* Sn5Ge7 (space group No. 3), neutral V_Sn (site 4 of 4), periodic cell with 24 atoms: TPSS density of states within about 0.4 eV of the Fermi level 0.266 states/eV per atom
* RhCo5Pt2 (space group No. 139), neutral V_Pt, periodic cell with 32 atoms: r²SCAN density of states within about 0.4 eV of the Fermi level 0.876 states/eV per atom, spin polarisation near the Fermi level -63.36 %, net spin moment of the cell 45.57 μB, largest spin moment on one atom 2.076 μB
* V2TiMoS8 (space group No. 25), neutral Vac_S (next to 2 Ti and 1 V), periodic cell with 24 atoms: r²SCAN density of states within about 0.4 eV of the Fermi level 0.373 states/eV per atom, spin polarisation near the Fermi level -4.61 %, net spin moment of the cell 3.063 μB, largest spin moment on one atom 0.948 μB
* ordered Ga2.5Al1.5N3As (space group No. 156), neutral V_As (next to 4 Ga), periodic cell with 48 atoms: r2SCAN+SOC density of states within about 0.4 eV of the Fermi level 0.079 states/eV per atom
* Zn3InFeO6 (space group No. 160), neutral V_O (site 4 of 6), periodic cell with 33 atoms: r²SCAN (remark: not the ground state) density of states within about 0.4 eV of the Fermi level 0.143 states/eV per atom, spin polarisation near the Fermi level 19.28 %, net spin moment of the cell 13.85 μB, largest spin moment on one atom 4.021 μB
* AuGa (space group No. 62), Si_Ga, 25% Si doping: GGA-PBEsol density of states within about 0.4 eV of the Fermi level 0.270 states/eV per atom
* Zr4PtSi (space group P4/mcc), Ta substituting for Zr, 6.25% Ta: HSEsol density of states within about 0.4 eV of the Fermi level 0.691 states/eV per atom
* La5SnGe2 (space group No. 69), neutral V_La (14-fold site), periodic cell with 32 atoms: GGA-PBEsol density of states within about 0.4 eV of the Fermi level 1.032 states/eV per atom